uncovered, distorted (100) face of TaN in its cubic phase, surface Ta atom (bonded to 5 N, and to I of the adsorbate; 0.6 Å below the adsorbate-free surface's top heavy atom; one of 4 alike) beside reacted SiI4 (split into I2Si (on Ta) and 2 × I (on Ta)), θ = 0.65 nm⁻² by r2SCAN ΔSCF on r2SCAN+rVV10 geometries (remark: its lab check passed, but had no case like this; the thin slab distorts; the surface is metastable, as it has a lower form; the slab is probably too thin, so it may be 0.4 eV off; its calibration, in a metal, may not carry over; other products may be lower) -> Ta 4f7/2 core-level binding energy relative to EF (calibrated against one experimental peak) 23.96 eV
bare Ta(110) surface, surface Ta atom (bonded to 10 Ta, and to 2 C and Mo of the adsorbate; level with the adsorbate-free surface's top heavy atom) beside the adsorbed product of the step Mo(CO)6 → Mo(CO)5* + CO*, θ = 0.81 nm⁻² by PBEsol ΔSCF on r2SCAN+rVV10 geometries (remark: its lab check passed, but had no case like this; the product may have lower forms) -> Ta 4f7/2 core-level binding energy relative to EF (calibrated against one experimental peak) 22.01 eV, Ta 4f7/2 BE shift from the substrate signal 0.45 eV